Task: estimate the r2SCAN+rVV10 result for the added Fe atom (originally bonded to 4 Fe) carrying 2 Cl and 1 py (py = pyridine) on Fe(110) (one adatom) (1.44 nm² slab cell) (remark: a state may be metastable).
Answer: Fe Bader charge 0.73 e, Q_Bader(ligands, total) -2.47 e, outward shift of the Fe atom 0.16 Å, shortest Fe–surface bond length 2.38 Å and CN of Fe to the surface (remaining bonds, excluding ligands) 4